Within DFT-r2SCAN, ordered Hg0.5Zn0.5S [R3m, rhombohedral] is found to have a lattice thermal conductivity in its best direction at 300 K by the Boltzmann equation in r2SCAN of 2.00 W/(m K).